| Compound | Case | Theory | Remark | ¹¹⁵In C_Q [MHz] |
|---|---|---|---|---|
| a-InGaZnO4 (cooling rate 270 K/ps) | In atom (bonded to 6 O; 3.33 Å from the defect) at an O vacancy holding one H (charge +1; as H on metal; the missing O was bonded to 1 In and 3 Zn; nearest metals Zn at 1.9 Å, Zn at 2.3 Å, In at 2.6 Å, Zn at 2.9 Å and Ga at 3.2 Å) | HSE06 on r2SCAN geometries | such values missed their lab check, which had only other elements; a learned potential made the glass; includes a lasting rearrangement of the glass | 290 |